Q: What does r2SCAN+rVV10//rev-vdW-DF2 give for the reaction Ti(N(CH3)2)3(Cp)* → Ti(cyclo[CCHCHCHCH])(N(CH3)2)3* + H* on Si-terminated C54-TiSi2(111) precovered with 7.7 CH3 per nm² (surface cell area 1.82 nm²) (remark: the same calculation in rev-vdW-DF2 missed its lab check on clean surfaces' barriers; the barrier may be too high, as the path starts above the reactants' lowest state; the surface itself rearranges; the layer rearranges into a higher form than its reference, and a lower one may exist)?
A: The E$_{TS}$ − E(gas-phase reactant) is 2.09 eV.

Task: estimate the r2SCAN+rVV10 result for wurtzite-structure AlN containing 25 at.% zinc and 25 at.% germanium relative to total cations (cell relaxed to zero stress, single Al$_{24}$Zn$_{12}$Ge$_{12}$N$_{48}$ SQS, lowest-energy polarization inversion path found with no imposed uniformity, 48 f.u.).
Answer: cell volume per cation at the saddle point 22.15 Å^3, transition-state c/a ratio 1.626 and theoretical E$_{gap}$ (at the transition state) 1.76 eV

Q: What does rev-vdW-DF2//r2SCAN+rVV10 give for the reaction O-H* + SiH3Me → O-SiH2Me* + H2 (first ligand exchange) on α-cristobalite SiO2(101) with 4.9 single silanols per nm² (1.63 nm² cell) (remark: not checked against measurements)?
A: The ΔE$_{ads}$ of the pre-reaction complex (negative when bound) is -0.30 eV, the reaction energy with reactants and products at infinite separation is -0.89 eV, the reaction energy from separated reactants to separated products at the most favorable site found is -1.06 eV, the pre-desorption reaction energy E$_{rxn}$ (vs. separated reactants) is -0.94 eV and the desorption energy of the gas-phase product is 0.05 eV.

Q: What does DD-RSH-CAM give for substitutional Re on the Zn site in cubic zinc sulphide?
A: The minimum Re–S interatomic distance in charge state 0 is 2.42 Å, the off-centre displacement of the Re atom at charge 0 is 0.03 Å, the minimum Re–S interatomic distance in charge state -1 is 2.37 Å and the off-centre displacement of the Re atom at charge -1 is 0.10 Å.

Q: What does optB86b-vdW give for an antiparallel bilayer of GaSe-type AlSe on GaSe in AbbA BaaB stacking (stacking sequence read from the bottom up, capital letters denote anions, lattice-matched by strain) (remark: not checked against measurements)?
A: The VB edge position relative to E$_{vac}$ on the upper side is -5.691 eV and the conduction-band minimum (CBM) measured from the upper-surface vacuum level is -4.028 eV.

Q: What does DFT (r2SCAN) give for substitutional Ta on the Zn site in Zn$_4$SeS$_3$ [P$\bar{4}$3m] (alloy with an ordered atomic arrangement) (remark: the spin is unsure)?
A: The unpaired electron number in the q = +3 state is 0.0, the unpaired electron number in the q = +2 state is 1, the unpaired electron number in the q = +1 state is 2, the unpaired electron number in the q = 0 state is 3, the unpaired electron number in the q = -1 state is 2 and the Ta local moment for q = +2 (PAW sphere) is 0.66 Bohr magnetons.

Q: What does hybrid DFT (HSE06) give for substitutional Pt on the Hf site in HfZrO$_4$ (HZO) [Pc] (polar orthorhombic phase, Hf and Zr in alternate (001) planes, charge -1, spin 1/2, about C1 symmetry, nucleus: Pt with 5 O at 2.02 to 2.20 Å, part of the defect and with the most spin) (remark: transition-metal guests' couplings missed their lab check; much of the isotropic part may be the PAW potential's error; the orbital term is left out, and may be large)?
A: The ¹⁹⁵Pt isotropic hyperfine constant is 1571 MHz.

Q: What does harmonic transition-state theory on r2SCAN+rVV10//rev-vdW-DF2 give for the reaction MoO(OH)I2* → MoOI2* + OH* on Mo(111) (remark: the same calculation in rev-vdW-DF2 missed its lab check on barriers)?
A: The base-10 logarithm of the forward reaction rate constant in s⁻¹ at 200 °C is 9.7, the base-10 logarithm of the forward reaction rate constant in s⁻¹ at 300 °C is 10.4 and the base-10 logarithm of the forward reaction rate constant in s⁻¹ at 400 °C is 10.9.

Q: What does TASK give for interstitial C near the interface of SiO2 on 4H-SiC(11-20) (0.7 Å into the amorphous SiO2 from interface 2, bonded to 1 C + 1 O at charge +2, bonded to 1 O + 2 Si at charge -2) (remark: one site in one model; includes a wider rearrangement of the stack; the same calculation in HSE06 missed its lab check)?
A: The (+2/0) charge transition level above the VBM of 4H-SiC is 0.73 eV.

Task: estimate the HISS result for an O vacancy with added NH near the a-Al$_2$O$_3$/a-SiO$_2$ interface (a-Al$_2$O$_3$ side of interface 1, d = 1.2 Å) (remark: one site in one model; the passivant doesn't stay bonded at the defect; the same calculation in HSE06 missed its lab check).
Answer: (+2/0) charge transition level above the VBM of amorphous Al$_2$O$_3$ 1.86 eV

Task: estimate the hybrid DFT (HSE06) result for substitutional Cl at the O site in a-InGaZnO with In:Ga:Zn = 4:1:1 (at an O position whose bonds to In were 2.12, 2.15, 2.17 and 2.20 Å long before the defect was created) (remark: a learned potential made the glass; not checked against measurements; one site in one model; includes a lasting rearrangement of the glass).
Answer: Fermi level, counted upwards from the conduction band minimum, at which the ion takes two electrons and parts into a neutral O vacancy and a distant ion (charge +1) 0.98 eV

Task: estimate the LAK on r2SCAN geometries result for an O atom (bonded to 4 In at 2.10 to 2.29 Å) in amorphous In-Ga-Zn oxide (In:Ga:Zn = 3:1:1) (defect-free, quenched sample 6) (remark: such values missed their lab check; a learned potential made the glass).
Answer: ¹⁷O quadrupole coupling C_Q (eQV_zz/h) 2.24 MHz

Task: estimate the DD-PBE0 on HSE06 geometries result for Tc on Al's site in wurtzite AlN [P63mc] (charge -2, spin 2, about Cs symmetry, nucleus: Al with 4 N at 1.81 to 1.90 Å, 3.24 Å from the atom with the most spin).
Answer: ²⁷Al quadrupolar coupling constant -5.21 MHz and spin density integrated over the atom's Voronoi cell 0.015 electrons

Task: estimate the r2SCAN+rVV10 result for the etch step (*Si)2SiBr2 + Br(g) → (*Si)SiBr3 + *Si• (Br• breaking the Si-Si back bond; once the site has reacted with 1 HBr) on (2×1)-reconstructed Si(100) carrying one H on every dimer atom (1.18 nm² surface cell) (remark: the path was followed in a higher electronic state).
Answer: length of the newly formed Si-Br bond in the product 2.23 Å

Q: What does G0W0@ωB97X-D3(BJ)//ωB97X-D3(BJ) give for gaseous InH3(AsH3) (name: (arsine)trihydridoindium) (remark: not checked against measurements)?
A: The binding energy of occupied level 2, counted from the highest, with levels of like energy grouped is 10.9 eV, the binding energy of occupied level 3, counted from the highest, with levels of like energy grouped is 14.3 eV, the binding energy of occupied level 4, counted from the highest, with levels of like energy grouped is 14.4 eV, the binding energy of occupied level 5, counted from the highest, with levels of like energy grouped is 21.9 eV and the binding energy of occupied level 6, counted from the highest, with levels of like energy grouped is 23.7 eV.

Q: What does hybrid DFT (HSE06) give for As on N's site next to Zn on Ga's site in wurtzite GaN [P63mc] (in its lowest form at each charge) (remark: the spin is unsure; it may have changed its form; not checked against measurements)?
A: The change in defect formation energy at +2% biaxial strain in the (001) plane for charge state +1, with the Fermi level at the VBM is -482 meV.

Q: What does PBEsol on HSE06 geometries give for substitutional Ti on the Ga site complexed with substitutional Li on the Ga site in β-gallium(III) oxide (charge 0, spin 1/2, on the Ga site with 4 O at a mean 1.84 Å and the Ga site with 6 O at a mean 2.00 Å, about C1 symmetry, nucleus: Li with 4 O at 1.84 to 1.95 Å, part of the defect, 1.95 Å from the atom with the most spin)?
A: The ⁷Li Fermi contact coupling A$_{iso}$ is -2.02 MHz, the anisotropic ⁷Li hyperfine constant b (A∥ = a + 2b) is 2.02 MHz, the quadrupole coupling constant χ(⁷Li) is -0.11 MHz and the spin density integrated over the atom's Voronoi cell is -0.002 electrons.

Task: estimate the DFT (r2SCAN) result for a Zn atom (bonded to 4 O; 3.14 Å from the defect) at an O vacancy holding two H (charge 0; as two H on metals; the missing O was bonded to 2 In, 1 Ga and 1 Zn; nearest metals Zn at 2.1 Å, Ga at 2.1 Å, In at 2.2 Å, In at 2.3 Å and In at 3.4 Å) in amorphous In-Ga-Zn oxide (In:Ga:Zn = 5:1:3) (remark: such values missed their lab check; a learned potential made the glass; the sign means little, as η is near 1).
Answer: ⁶⁷Zn quadrupole coupling constant (C_Q) -29.2 MHz and EFG asymmetry parameter η 0.93

Q: What does HSE06 on r2SCAN geometries give for interstitial Ag in amorphous HfO$_2$ (E$_F$ halfway between the valence and conduction band edges) (remark: not checked against measurements; a learned potential made the glass)?
A: The charge state with the lowest formation energy is 1 e.

Q: What does BEEF-vdW on rescaled rev-vdW-DF2 geometries give for Rh_Ru in Ru(10$\bar{1}$0) (site depth 4.6 Å) (remark: the same calculation in rev-vdW-DF2 missed its lab check on pure metals)?
A: The formation energy of substitutional Rh on the Ru site (referenced to the elemental solids) is -0.04 eV.

Task: estimate the ωB97M-V/C-PCM//B3LYP-D4 result for the Si–N bond-breaking reaction of Si(NHSiH$_3$)$_2$F-NHSiH$_3$ (a cluster representing silicon nitride) with HF and H$_3$PO$_4$ in water (3 additional explicit water molecules, 1 M preassociated etchant, associative pathway) (remark: this method missed its lab check; another of the molecules may react from a side branch more easily; rough, as its top isn't a saddle; ωB97M-V's Si-N barriers are far below those from measured etch rates).
Answer: free energy of activation ΔG$_{act}$ (25 °C, max. rise from reactants or any prior minimum) 48.8 kJ/mol and log₁₀(k$_{TST}$/s⁻¹) per bond (25 °C, [preassociated etchant] = 1 M) 4.2

Q: What does r2SCAN molecular dynamics give for the recoil ejection of F from the surface of pristine Al(111) after an uptake of 21.8 F atoms nm⁻² (single trajectory, topmost F bonded to 2 Al atoms of the slab and given 9.782 eV of kinetic energy along the outward normal, 0.83 nm² supercell, T = 0 K) (remark: the fragment may still share charge with the slab where its flight was stopped)?
A: The restoring force on F at 5.53 fs is 3.98 eV/Å, the restoring force on F at 11.71 fs is 3.94 eV/Å, the restoring force on F at 17.67 fs is 3.14 eV/Å, the restoring force on F at 26.07 fs is 2.20 eV/Å, the restoring force on F at 36.06 fs is 1.58 eV/Å and the restoring force on F at 45.71 fs is 0.81 eV/Å.

Q: What does LAK on r2SCAN geometries give for an O atom (bonded to 2 In and 2 Zn; to 1 In and 2 Zn without the defect; 3.82 Å from the defect) at an O vacancy holding one H (charge -1; as H on metal; the missing O was bonded to 3 In and 1 Zn; nearest metals Zn at 1.8 Å, In at 1.9 Å, Zn at 2.0 Å, In at 2.8 Å and In at 3.7 Å) in amorphous In-Zn mixed oxide with a molar In-to-Zn ratio of 1:3 (remark: such values missed their lab check; a learned potential made the glass; it may ionize in a larger cell; metals trap two of the electrons, and in HSE06 such forms are almost never as stable as charge +1; includes a lasting rearrangement of the glass)?
A: The ¹⁷O quadrupole coupling C_Q (eQV_zz/h) is 1.63 MHz.

Q: What does r2SCAN+rVV10//rev-vdW-DF2 give for the reaction AlCpCl* → AlCl* + (Cp)* on Al-terminated Ni2Al3(10-11) (remark: this method puts whole depositions too far uphill)?
A: The ΔE$_{rxn}$ (species adsorbed separately) is -0.62 eV.

Q: What does rev-vdW-DF2 give for the reaction Ti(N(CH3)2)2Cl* → Ti(N(CH3)2)Cl* + N(CH3)2* on N/Ti-terminated TiN(100) (remark: this method puts whole depositions too far uphill)?
A: The ΔE$_{rxn}$ (species adsorbed separately) is 0.90 eV.

Q: What does rev-vdW-DF2 give for N adsorbed on free-standing monolayer 1T-PtS$_2$ (remark: the same atoms are lower as another defect; not checked against measurements)?
A: The ΔH$_f$(q = 0) vs N$_2$ gas is 2.47 eV.

Q: What does r2SCAN+rVV10//rev-vdW-DF2 give for atomic H adsorbed on Si-terminated Mo3Si(110) precovered with 17.7 H per nm² (1.35 nm² cell) (remark: the same calculation in rev-vdW-DF2 missed its lab check on clean surfaces; the layer rearranges into a higher form than its reference, and a lower one may exist; an adsorbed state may be short-lived; the search may have missed a lower arrangement of the layer)?
A: The formation energy relative to H$_2$(g) is -0.07 eV and the ΔΔE_ads vs. clean surface (positive = weaker binding) is 0.08 eV.

Q: What does ωB97X-D3(BJ) give for the gas-phase abstraction GaF3 + SiCl3 → GaF2 + SiCl3F?
A: The activation entropy at 298 K and 1 bar relative to the separated reactants on the doublet surface is -160.1 J/(mol K) and the zero-point vibrational energy contribution to the enthalpy of activation from separated reactants along the doublet path is 2.1 kJ/mol.

Q: What does G0W0@ωB97X-D3(BJ)//ωB97X-D3(BJ) give for gaseous iPr (name: isopropyl radical) (remark: not checked against measurements)?
A: The binding energy of occupied level 1, counted from the highest, with levels of like energy grouped is 7.9 eV, the binding energy of occupied level 2, counted from the highest, with levels of like energy grouped is 12.7 eV, the binding energy of occupied level 3, counted from the highest, with levels of like energy grouped is 12.8 eV, the binding energy of occupied level 4, counted from the highest, with levels of like energy grouped is 13.7 eV, the binding energy of occupied level 5, counted from the highest, with levels of like energy grouped is 14.0 eV and the binding energy of occupied level 6, counted from the highest, with levels of like energy grouped is 14.4 eV.

Q: What does HISS give for interstitial H near the interface of amorphous HfO2 on amorphous SiO2 (4.0 Å into the amorphous HfO2 from interface 1, bonded to 1 O at charge +2, bonded to 3 Hf at charge -1) (remark: one site in one model; a metastable level in HSE06; the glass itself may hold the carrier; the H stays a proton, with its electrons on the stack's own atoms; the same calculation in HSE06 missed its lab check)?
A: The (+1/0) charge transition level above the VBM of amorphous HfO$_2$ is 6.23 eV.

Task: estimate the RPBE on r2SCAN geometries result for Sn impurity in Ta$_2$C (tantalum hemicarbide) [P$\bar{3}$m1] (rich limits from the elemental reference phases or the onset of spontaneous vacancy formation, neglecting secondary compound phases) (remark: not checked against measurements).
Answer: Q$_{int}$ (equilibrium, Ta-rich, from the most stable site) 8.20 eV and Q$_{int}$ (equilibrium, C-rich, from the most stable site) 9.19 eV

Q: What does one-shot HSE06 on r2SCAN+rVV10 orbitals and geometries give for a c-HfO$_2$ (111) slab in vacuum (Fm-3m, 5 cation layers) (NH-for-O exchange at a coverage of 2 per 44 Å² on each surface) (remark: not checked against measurements; the film left that phase as it relaxed, and what it became depends on the search; the bare film was held to its symmetry)?
A: The reaction energy relative to the bare film per O replaced by NH, with NH$_3$ consumed and H$_2$O released (negative if favorable) is 0.730 eV.